DFT results

- unmodified HfO2(-111) in the monoclinic phase, ordered monolayer of the phosphonic acid C2H7O3P (R-PO(OH)2 → RPO3H* + H*, R = ethyl, H* on a surface anion), surface density 4.58 molecules per nm², 2 in each cell: rev-vdW-DF2 (remark: this kind of calculation missed its lab check; a proton has passed between the heads, so the equation gives their average form) monolayer thickness (from the uncoated surface's top atom to the molecules', not counting H) 4.8 Å
- Cu(111) (clean surface), ordered monolayer of the thiol C12H26S (R-SH → RS* + ½ H2, R = dodecyl), surface density 3.64 molecules per nm², 1 in each cell: rev-vdW-DF2 (remark: this kind of calculation missed its lab check; without the metal adatoms that real thiolates bind) monolayer thickness (from the uncoated surface's top atom to the molecules', not counting H) 11.2 Å
- bare Cu2O(111) surface, ordered monolayer of the carboxylic acid C7H5F9O2 (R-COOH → RCOO* + H*, R = 1H,1H,2H,2H-perfluorohexyl, H* on a surface anion), surface density 1.61 molecules per nm², 1 in each cell: rev-vdW-DF2 (remark: this kind of calculation missed its lab check; a non-stoichiometric surface may be more stable; includes a rearrangement of the surface) monolayer thickness (from the uncoated surface's top atom to the molecules', not counting H) 4.8 Å
- bare monoclinic ZrO2(-111), ordered monolayer of the phosphonic acid C6H7O3P (R-PO(OH)2 → RPO3H* + H*, R = phenyl, H* on a surface anion), 4.51 molecules per nm², 2 per cell: rev-vdW-DF2 (remark: this kind of calculation missed its lab check) monolayer thickness (from the uncoated surface's top atom to the molecules', not counting H) 6.3 Å
- Au(111) (clean surface), ordered monolayer of the thiol C12H26S (R-SH → RS* + ½ H2, R = dodecyl), surface density 5.49 molecules per nm², 2 in each cell: rev-vdW-DF2 (remark: this kind of calculation missed its lab check; without the metal adatoms that real thiolates bind; without the herringbone reconstruction) monolayer thickness (from the uncoated surface's top atom to the molecules', not counting H) 16.0 Å
- bare Ru(0001), ordered monolayer of the phosphonic acid C10H6F17O3P (R-PO(OH)2 → RPO3* + H2, R = 1H,1H,2H,2H-perfluorodecyl), 2.27 molecules per nm², 1 per cell: rev-vdW-DF2 (remark: this kind of calculation missed its lab check) monolayer thickness (from the uncoated surface's top atom to the molecules', not counting H) 11.7 Å
- bare (101) surface of anatase TiO2, ordered monolayer of the thiol C11H24OS (R-SH → RS* + H*, R = 11-hydroxyundecyl, H* on a surface anion), surface density 5.17 molecules per nm², 2 in each cell: rev-vdW-DF2 (remark: this kind of calculation missed its lab check; protons moved, so the layer isn't quite the equation's product) monolayer thickness (from the uncoated surface's top atom to the molecules', not counting H) 14.8 Å
- bare α-Al2O3(0001), ordered monolayer of the thiol C6H5F9S (R-SH → RS* + H*, R = 1H,1H,2H,2H-perfluorohexyl, H* on a surface anion), 2.56 molecules per nm², 1 per cell: rev-vdW-DF2 (remark: this kind of calculation missed its lab check) monolayer thickness (from the uncoated surface's top atom to the molecules', not counting H) 7.2 Å
- Ag(111) (clean surface), ordered monolayer of the phosphonic acid C12H27O3P (R-PO(OH)2 → RPO3H* + ½ H2, R = dodecyl), surface density 3.97 molecules per nm², 2 in each cell: rev-vdW-DF2 (remark: this kind of calculation missed its lab check) monolayer thickness (from the uncoated surface's top atom to the molecules', not counting H) 13.4 Å
- W(110) (clean surface), ordered monolayer of the amine C18H39N (R-NH2 → RNH2*, R = octadecyl), surface density 3.54 molecules per nm², 1 in each cell: rev-vdW-DF2 (remark: this kind of calculation missed its lab check) monolayer thickness (from the uncoated surface's top atom to the molecules', not counting H) 16.1 Å
- α-cristobalite SiO2(101) with 4.9 single silanols per nm², ordered monolayer of the silanetriol C7H10O3Si (O-H* + R-Si(OH)3 → O-Si(OH)2R* + H2O, R = benzyl), 4.9 molecules per nm², 2 per cell: rev-vdW-DF2 (remark: this kind of calculation missed its lab check; the silanes aren't cross-linked) monolayer thickness (from the uncoated surface's top atom to the molecules', not counting H) 6.8 Å
- bare monoclinic WO3(001), ordered monolayer of the sulfonic acid C4H10O3S (R-SO3H → RSO3* + H*, R = butyl, H* on a surface anion), 1.84 molecules per nm², 1 per cell: rev-vdW-DF2 (remark: this kind of calculation missed its lab check; protons moved, so the layer isn't quite the equation's product) monolayer thickness (from the uncoated surface's top atom to the molecules', not counting H) 1.9 Å